First-principles data

- AgC4NH3I (P-1), Al substituting for C (site 3 of 4), 1 in 16: r²SCAN+D3(BJ) lattice parameter a 4.506 Å, unit cell dimension b 8.007 Å, unit-cell edge length c 9.413 Å, average distance from the dopant site to its nearest neighbor 1.577 Å, per-atom volume change ΔV/V_0 0.628 %
- TaAlN2 (P3m1): r2SCAN meta-GGA bulk modulus B_0 211 GPa
- TiCoAl4 (Amm2), (010) facet, d_slab = 9.8 Å: DFT (PBEsol) E_vac − E_F 4.3 eV
- Mg2LaZn4 (I4/mmm), (100) facet, d_slab = 6.9 Å: r2SCAN meta-GGA E_vac − E_F 4.1 eV